Simulation summary

DFT (r2SCAN) gives rhombohedral Ca2Ge2O6(O2) (R3) a computed minimum direct band gap of 1.10 eV. hybrid DFT (HSE06) gives BaCN2 (R-3c) a computed bandgap energy of 3.3 eV. r²SCAN+rVV10 gives PtIn2Se5 (I41/amd) a net magnetization of 0.0 μ_B/atom. DFT (r2SCAN) predicts that tetragonal TiCo5Bi (P4/mmm) has a density of 8.75 g cm⁻³, an energy relative to competing phases of 188 meV per atom, a cohesive energy per atom of 4.30 eV/atom and a DOS(E_F) of 0.68 per eV per atom. DFT (r2SCAN) predicts that monoclinic HoGaAl (C2/m) (no spin) has an E_f of -0.6 eV/atom. DFT (r2SCAN) gives orthorhombic FeGa2N3 (Cmc2_1) a largest site-resolved magnetic moment of 3.49 μ_B, a μ_0M of 0.00 T and an energy of the lowest non-ferromagnetic order relative to the ferromagnetic state of -245 meV per magnetic atom. DFT (r2SCAN) predicts that triclinic InGe (P-1) has an average volume per atom of 25 Å³ per atom. a test of r²SCAN+U's magnetic order (no splitting calculated) predicts that monoclinic CoSbO4 (P2/c) (remark: not an altermagnet) has a mean AM spin splitting at the HSE06 level of 0.000 eV. DFT (r2SCAN) predicts that monoclinic BaGa5Si3 (C2/m) has a density of 4.84 g cm⁻³, an energy relative to competing phases of 49 meV per atom, a cohesive energy per atom of 3.59 eV/atom and a DOS(E_F) of 0.18 per eV per atom. r²SCAN+rVV10 gives tetragonal La2Ni2Se5 (P4/mmm) a largest site-resolved magnetic moment of 0.56 μ_B, a μ_0M of 0.00 T, a magnitude of the spin polarization at the Fermi level of 0.00 % and an energy of the lowest non-ferromagnetic order relative to the ferromagnetic state of -7 meV per magnetic atom. DFT (r2SCAN) gives triclinic BaTi2PdAs4 (P-1) an average volume per atom of 21 Å³ per atom. r²SCAN+U predicts that monoclinic ScCrF5 (C2/c) (remark: the magnetic order is undecided) has a net magnetization of 0.6 μ_B/atom. DFT (r2SCAN) gives MnFe3PtB4 (P42mc) an average volume per atom of 9 Å³ per atom. r²SCAN+U predicts that triclinic NbVF6 (P-1) has a density of 3.70 g cm⁻³ and an energy relative to competing phases of 5 meV per atom. DFT (r2SCAN) predicts that Mn2FeCo (C2/m) has a largest site-resolved magnetic moment of 3.37 μ_B, a μ_0M of 0.00 T, a magnitude of the spin polarization at the Fermi level of 0.00 % and an energy of the lowest non-ferromagnetic order relative to the ferromagnetic state of -127 meV per magnetic atom. DFT (r2SCAN) gives BaVC (P4/nmm) (remark: the magnetic order is undecided) a largest site-resolved magnetic moment of 0.10 μ_B, a μ_0M of 0.00 T and a magnitude of the spin polarization at the Fermi level of 4 %. r²SCAN+rVV10 gives monoclinic Ba2CaPb2Sn4 (C2/m) an E_f of -0.6 eV/atom. r²SCAN+rVV10 predicts that rhombohedral Mg3Al2Sb2 (R-3m) has an average volume per atom of 23 Å³ per atom. DFT (r2SCAN) predicts that TiMo4Co3 (R-3m) has a largest site-resolved magnetic moment of 1.74 μ_B, a μ_0M of 0.65 T, a magnitude of the spin polarization at the Fermi level of 36 % and an energy of the lowest non-ferromagnetic order relative to the ferromagnetic state of 56 meV per magnetic atom. DFT (r2SCAN) gives HfCr4C5 (P63/mmc) an average volume per atom of 9 Å³ per atom. DFT (r2SCAN) gives monoclinic rhenium dinitride (ReN2) (P2_1/c) a net magnetization of 0.0 μ_B/atom. r²SCAN+U+rVV10 gives tetragonal titanium tetrafluoride (TiF4) (I4/mmm) a density of 3.49 g cm⁻³. As measured, TiF4 (Pnma) has a density of 2.79 g/cm³. DFT (r2SCAN) gives tetragonal MnFeB (P4/mbm) a modulus of rigidity (G) of 155 GPa and a Young's modulus of 359 GPa. r²SCAN+rVV10 gives tetragonal CaY2S4 (I-4m2) an incompressibility of 66 GPa.